With r2SCAN, we obtain for Li4PdGaO6 (C2) a ΔHf of -1.67 eV atom⁻¹.
Calculations on La4PrN5 (Immm) with r2SCAN yield a splitting of the top two valence bands of 0.03 eV.